Ca2MnPd3As4 [P-4m2]; r2SCAN; plasma frequency ωp: 2.55 eV; root-mean-square Fermi velocity: 3.46 ×10⁵ m/s; product of electrical resistivity ρ and carrier mean free path λ: 29.5 ×10⁻¹⁶ Ω m²; lowest plasma frequency ωp: 1.63 eV; Drude plasma energy (maximum over directions): 2.91 eV; resistivity scaling figure of merit ρλ for the best axis: 23.2 ×10⁻¹⁶ Ω m²
Bi3 Rh2 [R3̄c]; r2SCAN; plasma frequency ωp: 2.55 eV; root-mean-square Fermi velocity: 3.07 ×10⁵ m/s; product of electrical resistivity ρ and carrier mean free path λ: 26.6 ×10⁻¹⁶ Ω m²; lowest plasma frequency ωp: 2.17 eV; Drude plasma energy (maximum over directions): 2.73 eV; resistivity scaling figure of merit ρλ for the best axis: 23.9 ×10⁻¹⁶ Ω m²